{"formula": "Nb3W3Co6Cu", "sg": "Cm", "xc": "PBEsol", "DOS within ~0.4 eV of E_F [states/eV per atom]": 1.146, "electron spin polarization in an energy window around E_F [%]": -0.24, "maximum local spin moment [Bohr magnetons]": 0.066}
{"formula": "Sn₆CuAg₅", "sg": "P3̄m1, No. 164", "xc": "MS2", "DOS within ~0.4 eV of E_F [states/eV per atom]": 0.341}
{"formula": "TiHf₂N₃", "sg": "C2/m, No. 12", "case": "atomic ordering with C2/m symmetry", "xc": "PBE", "DOS within ~0.4 eV of E_F [states/eV per atom]": 0.369, "energy relative to the Immm ordering [meV atom⁻¹]": 2.276}
{"formula": "VTi₃O₈", "sg": "C2/m, No. 12", "case": "uniaxially strained by -1.5% along [010]", "xc": "PBEsol", "remark": "doubtful", "DOS within ~0.4 eV of E_F [states/eV per atom]": 0.280, "electron spin polarization in an energy window around E_F [%]": 84.83}
{"formula": "Ti₅HfO₆", "sg": "P6̄, No. 174", "xc": "PBEsol", "DOS within ~0.4 eV of E_F [states/eV per atom]": 0.175}
{"formula": "WTa₃O₈", "sg": "Immm, No. 71", "case": "at a pressure of 20 GPa", "xc": "r2SCAN+rVV10", "DOS within ~0.4 eV of E_F [states/eV per atom]": 0.374}
{"formula": "Si7C6Ge", "sg": "R3m", "xc": "rev-vdW-DF2", "DOS within ~0.4 eV of E_F [states/eV per atom]": 0.127}
{"formula": "Ta2VN3", "sg": "P-6m2", "xc": "LDA (VWN)", "DOS within ~0.4 eV of E_F [states/eV per atom]": 0.385}